Computed values

Within r²SCAN, Hf2Co7 (space group Fmmm) is found to have a ΔE_f of -0.2 eV/atom.

TiTaTe4 (space group P-3m1) was studied in r²SCAN+rVV10, where its ΔE_f equals -0.6 eV/atom.